First-principles data

HSE06 predicts that Ca2SnPbAsP (space group P4mm) (+2% biaxial strain in the (001) plane) has a DOS within ~0.2 eV of EF of 0.215 states/eV per atom, a strain energy of 7.897 meV atom⁻¹ and an average in-plane stress (tensile positive) of 2.156 GPa.
r2SCAN predicts that lanthanum diantimonide (space group Cmmm) has a DOS within ~0.2 eV of EF of 0.489 states/eV per atom.
PBEsol gives Heusler FeCo₂Si an atomic orbital magnetic moment (most magnetic element) of 0.067 μB.
r2SCAN gives Co5Al6 (space group Immm) (+1.6% uniaxial strain along [100]) a DOS within ~0.4 eV of EF of 0.397 states/eV per atom, a strain energy of 2.993 meV atom⁻¹ and a uniaxial normal stress (compression negative) of 4.925 GPa.
PBEsol predicts that Zn2MgSi2O7 (space group P-421m) has a minimum optical phonon frequency ω_min at the Γ point (imaginary modes negative) of -183.4 cm^-1, an orientationally averaged electronic relative permittivity εr,∞ of 3.333, a direction-averaged n(0) of 1.826 and a double refraction (ne − no) of -0.009.
MACE-MPA-0 (machine-learned potential) gives Zn₄O₃Se (space group I4̄2m) a B0 of 103 GPa.
r2SCAN predicts that Cu₃Pt₂Co (space group Pmmm) (+1.5% biaxial strain in the (001) plane, other dimensions held) has a DOS within ~0.2 eV of EF of 0.489 states/eV per atom, a spin polarisation of the electronic states near the Fermi level of -34.38 %, a largest local spin magnetic moment μ_spin of 2.222 μB, an atomic orbital magnetic moment (most magnetic element) of 0.058 μB, a strain energy of 7.465 meV atom⁻¹ and an average in-plane stress (tensile positive) of 6.003 GPa.
r2SCAN predicts that Mn5Au (space group P-62m) (remark: doubtful) has a net spin moment of 0.62 Bohr magnetons per atom.
r2SCAN predicts that Pd₂BaSb₂ (space group I4/mmm) (+3.6% uniaxial strain along [100], other dimensions held) has a DOS within ~0.2 eV of EF of 0.420 states/eV per atom, a strain energy of 11.89 meV atom⁻¹ and a uniaxial normal stress (compression negative) of 4.135 GPa.
WC predicts that BaSb₄O₆ (space group P4/mmm) has a mean atomic volume of 16.4 Å^3/atom.
mBEEF predicts that CoIrSi (space group P4/nmm) has an E_f of -0.34 eV/atom.
LDA predicts that Mo₂S₂SeTe (space group P3m1) (-1% biaxial strain in the (0001) plane) has a calculated band gap of 0.54 eV.